- RuW (space group P4/mmm): DFT-LDA lowest optical phonon at the zone centre (negative if imaginary) 149.9 cm⁻¹
- RuCoPd2Si8 (space group P2/m): PET-OMat-S (machine-learned potential) (remark: doubtful: it relaxed to a cell whose proportions differ from the given one's by over 8%) lowest optical phonon at the zone centre (negative if imaginary) 62.39 cm⁻¹